DFT results

We ran r2SCAN+rVV10 on a full inhibitor layer of (diethylamino)trimethylsilane (bound by SiMe3(NEt2) + H* → SiC3H9* + C4H11N) on amorphous HfO₂ with 6.7 OH/nm² (1.19 nm² slab cell, inhibitor loading 2.5 molecules/nm²) (remark: this method missed its lab check on layers' densities and losses; one patch of a glass that a learned potential made) and found that its average energy change of the reaction per molecule is -0.99 eV and its ΔEr of re-attaching the weakest-held molecule is -0.81 eV.